DFT results

- Pb2CGe (R3m, no. 160): SevenNet-l3i5 (machine-learned potential) min. optical phonon freq. at Γ (imag. as negative) 36.17 cm^-1
- TiGeCSi (P3m1), (11-20) surface, 7.3 Å film: DFT-PBEsol average nearest-neighbor distance 2.040 angstrom, z_max − z_min of the slab's atomic positions 7.181 angstrom, minimum distance between any two atoms 1.858 angstrom
- C15 NbCr2: SCAN (remark: doubtful) D(E) averaged from about 0.4 eV below to about 0.4 eV above EF 0.934 states/eV per atom
- Ta2O5 (Cmmm), (010) surface, 6.5 Å film: DFT-r2SCAN E_vac − E_CBM 3.5 eV; vs experimental value: Ta2O5 (phase not stated): electron affinity = 3.2 eV